First-principles data

| Formula | Space group | Case | Functional | Remark | Result |
|---|---|---|---|---|---|
| alpha-quartz SiO2 | - | complex formed by the hydrogen interstitial and a silicon vacancy, net spin 2 μB at charge +1 and 1 μB at charge 0 | HISS | one vibration describes it poorly; such values missed their lab check | Huang-Rhys parameter for charge state +1, from the relaxed geometry of charge state 0 49; effective vibrational energy ħΩ of the charge +1 state along the +1/0 configuration coordinate 54 meV; Huang-Rhys parameter for charge state 0, from the relaxed geometry of charge state +1 67; effective vibrational energy ħΩ of the charge 0 state along the +1/0 configuration coordinate 62 meV; luminescence band width at 0 K for capture of an electron by the defect with charge +1 0.52 eV |
| 4H-SiC | - | complex formed by the fluorine interstitial and silicon-site magnesium, on the quasi-cubic site of Si, net spin 1 μB at charge 0 and 0 μB at charge -1 | r2SCAN meta-GGA | one vibration describes it poorly; such values missed their lab check | Huang-Rhys parameter for charge state 0, from the relaxed geometry of charge state -1 9.0; effective vibrational energy ħΩ of the charge 0 state along the 0/-1 configuration coordinate 28 meV; Huang-Rhys parameter for charge state -1, from the relaxed geometry of charge state 0 14; effective vibrational energy ħΩ of the charge -1 state along the 0/-1 configuration coordinate 25 meV; luminescence band width at 0 K for capture of an electron by the defect with charge 0 0.29 eV; luminescence band width at 0 K for capture of a hole by the defect with charge -1 0.25 eV |
| ordered Hf0.5Zr0.5O2 | Pc | complex formed by the hydrogen interstitial and hafnium-site tungsten, net spin 1 μB at charge 0 and 2 μB at charge -1, in a metastable form at charge -1 | DD-r2SCAN | one vibration describes it poorly; such values missed their lab check | Huang-Rhys parameter for charge state 0, from the relaxed geometry of charge state -1 40; effective vibrational energy ħΩ of the charge 0 state along the 0/-1 configuration coordinate 35 meV; Huang-Rhys parameter for charge state -1, from the relaxed geometry of charge state 0 62; effective vibrational energy ħΩ of the charge -1 state along the 0/-1 configuration coordinate 22 meV |
| monoclinic ZrO2 | P21/c | interstitial Zr, net spin 0 μB at charge 0 and 1 μB at charge -1, in a metastable form at charge 0 | DD-r2SCAN | a lower electronic state was found; one vibration describes it poorly; such values missed their lab check | Huang-Rhys parameter for charge state 0, from the relaxed geometry of charge state -1 35; effective vibrational energy ħΩ of the charge 0 state along the 0/-1 configuration coordinate 14 meV; effective vibrational energy ħΩ of the charge -1 state along the 0/-1 configuration coordinate 22 meV |